Within TM, the (100) surface of Fe2Co3Ni4 (space group C2/m) (10.0 Å film) (remark: doubtful: it includes the strain energy of another functional's geometry) is found to have a surface formation energy of 3.19 J/m2. Within DFT-r2SCAN, CaCu₄P₂ (space group P2/m) is found to have an electronic density of states near the Fermi level (within about 0.4 eV) of 0.244 states/eV per atom. Within vdW-DF2, CsKCdPb (space group Ama2) is found to have a calculated electronic gap between occupied and empty levels of 0.197 eV. Within DFT-r2SCAN, a Ti₂W₃(0001) slab (space group R-3m) (4.6-Å-thick slab) is found to have a surface formation energy of 2.58 J/m2. The (100) surface of In2Ga2AlAs5 (space group I-4m2) (4.1 Å film) was studied in DFT-r2SCAN, where its conduction band minimum below the vacuum level equals 3.73 eV. Ba₃Sr₂Al₅Sn (space group P-6m2) was studied in r²SCAN+SOC, where its electronic density of states near the Fermi level (within about 0.4 eV) equals 0.406 states/eV per atom. An yttrium-on-niobium substitution (7-fold site) in Nb₅Se₄ (space group I4/m) (substituted fraction x = 1/15) was studied in optB88-vdW (remark: doubtful: it includes the strain energy of another functional's geometry), where its energy of substitution equals -1.37 eV. A 2D sheet of MnSn₂O₂Cl₂ (space group C2/m) (number of layers: 2) was studied in DFT (LDA) (remark: not the ground state), where its net magnetization equals 0.71 μB per atom. Within revTPSS, Al7P4Sb3 (space group R3) is found to have a heat of formation of -0.34 eV per atom. Within WC, neutral silver on the palladium site (site 1 of 4) in Pd₈AgZn₂ (space group C2/m) (supercell size: 33 atoms, reference: pure elements) (remark: doubtful: it includes the strain energy of another functional's geometry) is found to have a defect formation enthalpy ΔH_f of 0.11 eV. Within DFT-PBEsol, Fr2NaTlCl6 (space group Fm-3m) is found to have a heat of formation of -1.52 eV per atom. Within HSE06+D3(BJ), Zr₂VS₄Te₂ (space group Cm) is found to have a calculated VBM–CBM gap of 0.00 eV.